Crystal  System  Functional  Remark  Thermodynamic threshold (T = 0 K) [eV]
reaction CO(g) + e⁻ → C⁺(g) + O⁻(g) + e⁻  -  CCSD(T)//ωB97X-D3(BJ)  not checked against measurements  20.81
gas-phase dissociative electron attachment e⁻ + GaMe(OMe) → GaMe + OCH3⁻  -  CCSD(T)//ωB97X-D3(BJ)  not checked against measurements  0.80
gas-phase ion-pair formation e⁻ + 4-ClC6H4NH2 → C6H5ClN⁺ (SMILES [NH]c1ccc(Cl)cc1) + H⁻ + e⁻  parent molecule: 4-chloroaniline  B2GP-PLYP-D3(BJ)//ωB97X-D3(BJ)  not checked against measurements  11.13
Ge⁺ production in the gas phase through e⁻ + GeH → Ge⁺ + H + 2e⁻  -  B2GP-PLYP-D3(BJ)//ωB97X-D3(BJ)  not checked against measurements  10.45
gas-phase dissociative ionization e⁻ + InMe(SMe) → In(SMe)⁺ + CH3 + 2 e⁻  -  B2GP-PLYP-D3(BJ)//ωB97X-D3(BJ)  not checked against measurements  8.59
the gas-phase dissociative electron attachment e⁻ + RhI(CO)3 → Rh(CO)3⁻ + I  -  ωB97M-V//ωB97X-D3(BJ)  not checked against measurements  0.52
the gas-phase ion-pair formation e⁻ + V(SH)4 → V(SH)3⁺ + SH⁻ + e⁻  -  ωB97M-V//ωB97X-D3(BJ)  not checked against measurements  8.53
gas-phase ion-pair dissociation e⁻ + TeO₂Cl → TeOCl⁺ + O⁻ + e⁻  -  ωB97M-V//ωB97X-D3(BJ)  not checked against measurements  10.03
dissociative attachment of a free electron to SnClI₂ (gas phase, products SnI₂⁻ and Cl)  -  CCSD(T)//ωB97X-D3(BJ)  not checked against measurements  0.14
gas-phase ion-pair formation e⁻ + GeMeI2 → GeI2⁻ + CH3⁺ + e⁻  -  r2SCAN-D4//ωB97X-D3(BJ)  not checked against measurements  9.59
dissociative electron attachment to gas-phase NbF₄Cl yielding Cl⁻ and NbF₄  -  r2SCAN-D4//ωB97X-D3(BJ)  not checked against measurements  0.29
gas-phase dissociative ionization e⁻ + HNsBu2 → CH3CH2CH(CH3)NHC(CH3)CH2CH3⁺ + H + 2 e⁻  parent molecule: di-sec-butylamine  PBE0-D3(BJ)//ωB97X-D3(BJ)  -  8.29
gas-phase dissociative electron attachment e⁻ + Si(SiMe3)Cl3 → Si(SiMe3)Cl2 + Cl⁻  -  r2SCAN-D4//ωB97X-D3(BJ)  not checked against measurements  0.94
gas-phase dissociative electron attachment e⁻ + BMe2(NSi2H6) → BMe(NSi2H6) + CH3⁻  -  B2GP-PLYP-D3(BJ)//ωB97X-D3(BJ)  not checked against measurements  4.28
gas-phase electron-impact dissociative ionization e + HfFCl → HfF⁺ + Cl + 2e  -  PBE0-D3(BJ)//ωB97X-D3(BJ)  not checked against measurements  12.16
gas-phase dissociative ionization e⁻ + AlCl2(NEtMe) → AlCl2⁺ + NEtMe + 2 e⁻  -  CCSD(T)//ωB97X-D3(BJ)  not checked against measurements  11.88